First-principles data

* Ta2NbSi2 (tantalum niobium silicide) (P4/mbm, #127), (100) facet, 13.4 Å thick film: r²SCAN workfunction 4.44 eV
* Bi2Se2Te (100) surface (Immm, #71), 6.4 Å thick film: r²SCAN (remark: doubtful) workfunction 5.28 eV
* Pd2Ni2AgIn5 (P3m1), neutral In vacancy (site 4 of 5), 30-atom cell, from the pure elements: r²SCAN energy of formation 2.04 eV
* Sr2Cu4GeP3 (P-4m2, #115), neutral vacancy on the copper sublattice (V_Cu) (site 2 of 3), cell size N_atoms = 40: r²SCAN+SOC density of states within about 0.4 eV of the Fermi energy 0.320 states/eV per atom
* SrLaNiO4 (strontium lanthanum nickel oxide) (I4mm, #107): HSE06 density of states within about 0.2 eV of the Fermi energy 0.097 states/eV per atom, spin polarization near EF 100 %, maximum spin magnetic moment on a single atom 1.201 μB
* Fe6Co intermetallic (R-3m, #166), (0001) facet, 11.3 Å thick film: HSE06 density of states within about 0.2 eV of the Fermi energy 0.376 states/eV per atom, spin polarization near EF -32.96 %, maximum spin magnetic moment on a single atom 3.244 μB
* HgGaSbTe (11-20) surface (R3m, #160), 6.6 Å thick film: N12-SX calculated Eg^dir 1.228 eV
* Ag5Cu2Al7 intermetallic (P-6m2, #187), mercury dopant on an aluminum site (Hg_Al) (site 4 of 4), x_Hg = 14.3%: r²SCAN density of states within about 0.4 eV of the Fermi energy 0.227 states/eV per atom
* Ti2Mo3Si4 (P21/c): mBEEF (remark: doubtful: it includes the strain energy of another functional's geometry) heat of formation -0.49 eV/atom
* KCrS2 (potassium chromium sulfide) (R3m, #160), tin dopant on a chromium site (Sn_Cr), 1 of 7 replaced: DD-RSH-CAM calculated widest DOS gap near the Fermi level EF 1.393 eV, calculated energy of the lowest unoccupied state relative to the highest occupied state 1.095 eV, M_tot per cell 17 μB, maximum spin magnetic moment on a single atom 3.197 μB
* Rh4PdAl5 intermetallic (P4/mmm, #123), (110) facet, 8.3 Å thick film: PBEsol calculated bandgap 0.00 eV
* NaLuPo2 (R-3m), (11-20) surface, 4.4 Å film: PBEsol+D3 (remark: doubtful: it includes the strain energy of another functional's geometry) specific surface energy 0.59 J m⁻²